{"formula": "c-indium(III) oxide", "case": "Cr-on-In substitution (Cr_In), In site with O coordination number 6 and average bond distance 2.19 Å, supercell moment 2 μB for charge +1, 3 μB for charge 0, metastable atomic arrangement for charge 0", "xc": "HISS", "remark": "such values missed their lab check", "relaxation energy (charge +1, from the geometry of charge 0) [eV]": 1.14, "Huang Rhys factor (charge +1, from the geometry of charge 0)": 22, "effective phonon energy (charge +1, along the +1/0 configuration coordinate) [meV]": 48, "relaxation energy (charge 0, from the geometry of charge +1) [eV]": 1.28, "Huang Rhys factor (charge 0, from the geometry of charge +1)": 27, "effective phonon energy (charge 0, along the +1/0 configuration coordinate) [meV]": 45}
{"formula": "excess Cu atom in non-crystalline GeO2", "case": "net charge -1, Fermi energy at midgap, cell average over ground-state sites", "xc": "HSE06 on r2SCAN geometries", "remark": "not checked against measurements; a learned potential made the glass", "solution energy (against a free Cu atom) [eV]": -0.07}
{"formula": "Al(NMe2)3 adsorbed on bare C54-TiSi2(001)", "case": "molecularly adsorbed at 0.64 per nm²", "xc": "rev-vdW-DF2", "remark": "the thin slab distorts; the surface is metastable, as it has a lower form", "shortest bond from adsorbate N to surface Ti [Å]": 2.27}
{"formula": "zinc oxide", "case": "complex of a N-on-O substitution and a N-on-O substitution (N_O–N_O), charge +1, spin 1/2, about C1 symmetry, nucleus: Zn with 3 O at 1.95 to 2.00 Å and 1 Zn at 2.57 Å, 5.25 Å from the atom with the most spin", "xc": "PBEsol on HSE06 geometries", "remark": "this charge is never the stable one; the isotropic part lacks core polarization", "isotropic ⁶⁷Zn hyperfine coupling a [MHz]": 36.4, "axial ⁶⁷Zn hyperfine coupling b (A∥ = a + 2b) [MHz]": 0.56}
{"formula": "GeSi3", "sg": "P-4m2", "case": "Al on Ge's site, an ordered alloy, in the growth that favours it most, with chemical potentials relative to the elements of 0 eV for Al and 0 eV for Ge", "xc": "r2SCAN with HSE06 band edges + a hydrogenic model with r2SCAN's band mass", "remark": "not checked against measurements", "formation energy with Fermi level at valence band top (charge 0) [eV]": 1.17}
{"formula": "polar Pca2₁ phase of ZrO2 with 6.25 cat.% Si", "case": "ε_biax = -3%, (001) film, one Zr30Si2O64 SQS, monodomain, axes: 1 long, 3 along P (P = 0 in fluorite)", "xc": "DFT (LDA)", "remark": "not checked against measurements", "elastic constant C11 [GPa]": 455, "elastic constant C22 [GPa]": 370, "elastic constant C33 [GPa]": 370, "elastic constant C23 [GPa]": 160, "elastic constant C13 [GPa]": 149, "elastic constant C12 [GPa]": 218}
{"formula": "CuAu-ordered AlAs2Ga", "sg": "P-4m2", "case": "C-on-Ga substitution (C_Ga), alloy with ordered site occupancies", "xc": "DD-RSH-CAM", "remark": "this method missed its lab check on levels", "emission width at 300 K (hole capture at charge 0) [eV]": 0.25}
{"formula": "model SiOCH: methylated a-SiO2, 2.8 Si-CH3 nm⁻², 1.4 OH nm⁻²", "case": "reaction OH* + Hacac → acac* + H2O (Hacac = acetylacetone (enol)), cell footprint 1.45 nm², gas pressure set to 10 Pa", "xc": "transition-state theory on HSE06-D3(BJ)//r2SCAN+rVV10", "remark": "r2SCAN+rVV10 missed its lab check on sticking probabilities; a higher saddle may lie on the way; a lower path may exist; one patch of a glass that a learned potential made; the slab may have a lower form", "Arrhenius activation energy of the reaction from the adsorbed state (250 °C) [eV]": 1.42, "log10 of the rate constant of the reaction from the adsorbed state in s⁻¹ (250 °C)": -1.6, "log10 of the reverse rate constant in s⁻¹ (250 °C)": 7.9, "log10 of the reaction probability per collision (250 °C)": -11.6}